Calculated properties

r2SCAN+D4 run on Y2SiBr2 (P-3m1) finished: rigidity modulus = 15 GPa, Young's modulus E = 38 GPa